First-principles data

Na2TiGeO5 in P4/nmm, no. 129
functional: G0W0@r2SCAN, with spin-orbit coupling where it matters, averaged at 300 K, over all directions
G0W0 avg. electron mass m*: 3.19 m0

tetragonal PbTiO3 in P4mm, no. 99
functional: G0W0@r2SCAN, with spin-orbit coupling where it matters, averaged at 300 K, over all directions
G0W0 avg. electron mass m*: 1.09 m0

orthorhombic Sr2Ge
functional: G0W0@r2SCAN, with spin-orbit coupling where it matters, averaged at 300 K, over all directions
G0W0 avg. electron mass m*: 0.302 m0

MgCN2 in R-3m
functional: G0W0@r2SCAN, with spin-orbit coupling where it matters, averaged at 300 K, over all directions
G0W0 avg. electron mass m*: 0.731 m0

ecandrewsite (ZnTiO3)
functional: G0W0@r2SCAN, with spin-orbit coupling where it matters, averaged at 300 K, over all directions
G0W0 avg. electron mass m*: 3.54 m0

c-In2O3
functional: G0W0@r2SCAN, with spin-orbit coupling where it matters, averaged at 300 K, over all directions
G0W0 avg. electron mass m*: 0.207 m0

Cd2SnSiAs4 in I-4, no. 82
functional: G0W0@r2SCAN, with spin-orbit coupling where it matters, averaged at 300 K, over all directions
G0W0 avg. electron mass m*: 0.0583 m0

K2Zn3SiAs4 in C222
functional: G0W0@r2SCAN, with spin-orbit coupling where it matters, averaged at 300 K, over all directions
G0W0 avg. electron mass m*: 0.265 m0